CaSrO4 (I422), under uniaxial strain of +1.5% in the [001] direction
functional: vdW-DF2
remark: without LO-TO splitting
highest-frequency Γ mode without LO–TO splitting: 732 cm-1

PbRu2ZrO6 (P4/mmm)
functional: DFT-LDA
remark: doubtful
E_form: -1.64 eV per atom